crystal, space group, case, functional, Mo–Mo distance for the most elongated Mo–Mo neighbor pair under 0% shear strain [Å], Mo–Mo distance for the most elongated Mo–Mo neighbor pair under 1.4% shear strain [Å], Mo–Mo distance for the most elongated Mo–Mo neighbor pair under 3.5% shear strain [Å], Mo–Mo distance for the most elongated Mo–Mo neighbor pair under 7% shear strain [Å], Mo–Mo distance for the most elongated Mo–Mo neighbor pair under 10.5% shear strain [Å], Mo–Mo distance for the most elongated Mo–Mo neighbor pair under 14% shear strain [Å]
molybdenum, "Im-3m, #229", "(112)[-1-11] shear at a constant hydrostatic pressure of 4 GPa, other stress components relaxed, stress and strain relative to the hydrostatic state", r2SCAN, 3.136, 3.154, 3.182, 3.232, 3.286, 3.342